Computed values

NiPdGe2 (space group Pmn21) by HSE (remark: doubtful: it includes the strain energy of another functional's geometry) -> E_mix (ref. NiGe and PdGe, both Pnma) 42.87 meV atom⁻¹